Simulation summary

When Na2In2OSe3 (space group C2) is calculated with r²SCAN, the CBM effective mass is 0.24 m_e.

We ran r²SCAN on ordered Mg₀.₂Zn₀.₈S₀.₈Te₀.₂ (space group R3m, no. 160) and found that its CBM effective mass is 0.19 m_e.

When Br₆Cs₂MgSr (space group Fm3̄m, no. 225) is calculated with r2SCAN+rVV10, the CBM effective mass is 0.31 m_e.

When ordered Cs₁.₅Li₁.₅Bi (space group R3̄m, no. 166) is calculated with r2SCAN+D3(BJ)-ATM, the CBM effective mass is 0.19 m_e.

When Ge₃O₈Pb (space group P2/m, no. 10) is calculated with HLE17, the CBM effective mass is 0.20 m_e.

We ran r2SCAN+rVV10 on MnPtS₄ (space group P2/m, no. 10) (remark: not the ground state; doubtful: the gap is so narrow that the bands may be inverted) and found that its CBM effective mass is 0.39 m_e.

When BiCa₄ClTe₂ (space group I4/mmm, no. 139) is calculated with r²SCAN (remark: doubtful), the CBM effective mass is 0.39 m_e.

When PtRb₂ (space group Fm3̄m, no. 225) is calculated with DFT-LDA, the CBM effective mass is 0.60 m_e.

When GeHgRb₂Se₄ (space group I4̄2m, no. 121) is calculated with TASK, the CBM effective mass is 0.55 m_e.

We ran MVS on ordered CaCu₂Te₁.₅Se₀.₅ (space group Cm, no. 8) and found that its CBM effective mass is 0.33 m_e.

We ran TASK on CsLaSeTe (space group R3m, no. 160) and found that its CBM effective mass is 0.91 m_e.

When Cs4Ba3SrBi4 (space group I-42m) is calculated with r²SCAN, the CBM effective mass is 0.23 m_e.

We ran HLE17 on O₅PbW (space group Cm, no. 8) and found that its CBM effective mass is 0.55 m_e.

We ran r2SCAN+D3(BJ)-ATM on ordered Mg₀.₄Zn₀.₆O (space group Imm2, no. 44) and found that its CBM effective mass is 0.28 m_e.

When CKN₄Na₃Si (space group Cm, no. 8) is calculated with HSE, the CBM effective mass is 0.56 m_e.

We ran r2SCAN+rVV10 on Cd₆S₇Zn (space group R3m, no. 160) and found that its CBM effective mass is 0.16 m_e.

We ran r2SCAN+rVV10 on InLuO₈V₂ (space group I4̄m2, no. 119) and found that its CBM effective mass is 2.18 m_e.

When BiGaS₃ (space group P2₁/m, no. 11) is calculated with mTASK, the CBM effective mass is 0.52 m_e.

We ran DFT-LDA on OPb₂S (space group Pmc2₁, no. 26) and found that its CBM effective mass is 0.39 m_e.

We ran r²SCAN on BaTiP2O8 (space group P-3m1) (remark: doubtful) and found that its CBM effective mass is 1.29 m_e.

We ran DFT-LDA on Sc3AlGeO8 (space group Cm) and found that its CBM effective mass is 0.74 m_e.

We ran GGA-PBEsol on ordered Mg₀.₂₅Zn₀.₇₅Se (space group P3m1, no. 156) and found that its CBM effective mass is 0.11 m_e.

We ran N12 on BaO₄Zn₃ (space group Cmmm, no. 65) and found that its CBM effective mass is 0.33 m_e.

We ran GGA-PBEsol on In₂N₅Sc₂Y (space group R3m, no. 160) and found that its CBM effective mass is 0.55 m_e.